Computed values

When CdAlNO [No. 26] is calculated with MACE-MPA-0 (machine-learned potential), the incompressibility is 125 GPa.
We ran PBEsol on PtCu2Al2 [P3m1] and found that its incompressibility is 140 GPa.
When In3AlP2Sb2 [No. 156] is calculated with PBEsol, the incompressibility is 55 GPa.
We ran MACE-MPA-0 (machine-learned potential) on TaW4Mo [Cmm2] and found that its incompressibility is 341 GPa.
When TiPtSi [No. 62] is calculated with PBEsol, the incompressibility is 206 GPa.
When CaScZnGa [No. 216] is calculated with PBEsol, the incompressibility is 59 GPa.
When CsRb3S2 [No. 115] is calculated with PET-OMat-S (machine-learned potential), the incompressibility is 15 GPa.
When Ca2RhNiZn [No. 44] is calculated with PBEsol, the incompressibility is 76 GPa.
When Zn5STe4 [R3m] is calculated with PBEsol, the incompressibility is 54 GPa.
When CsNaHgSe2 [No. 119] is calculated with PET-OMat-S+D3(BJ) (machine-learned potential), the incompressibility is 22 GPa.
We ran PET-OMat-S (machine-learned potential) on Co3Ni5 [No. 10] and found that its incompressibility is 189 GPa.
We ran PBEsol on In2AlGaS4 [No. 1] and found that its incompressibility is 35 GPa.
We ran PET-OMat-S (machine-learned potential) on SrAs2 [No. 11] and found that its incompressibility is 40 GPa.
When MgTiRhAl [No. 216] is calculated with r2SCAN, the incompressibility is 141 GPa.
When CaIr2SiP [No. 107] is calculated with PBEsol, the incompressibility is 164 GPa.
We ran PBEsol on MgCd3Te2SSe [No. 6] and found that its incompressibility is 46 GPa.
When Ca2PtInN [No. 123] is calculated with HSE06, the incompressibility is 76 GPa.
We ran HSE06 on In2SnGeS4 [No. 10] and found that its incompressibility is 62 GPa.
When Na3GaP2O8 [No. 12] is calculated with SevenNet-0+D3(BJ) (machine-learned potential), the incompressibility is 89 GPa.
When Hg3ZnS2Te2 [No. 38] is calculated with LDA, the incompressibility is 56 GPa.
We ran MACE-MPA-0 (machine-learned potential) on Co2NiSn4 [No. 166] and found that its incompressibility is 100 GPa.
We ran MACE-MPA-0+D3(BJ) (machine-learned potential) on ZnTl2SiP4 [No. 121] and found that its incompressibility is 81 GPa.
When HgGeS [No. 156] is calculated with PBEsol, the incompressibility is 23 GPa.
We ran PBEsol on YScInN3 [No. 107] and found that its incompressibility is 178 GPa.